Computed values

Compound, Space group, Case, Functional, Volume [Å³/atom]
rhombohedral HgIn4Sb4Se, R3m, -0.8% uniaxial strain along [11-20], PET-OMat-S (machine-learned potential), 35.4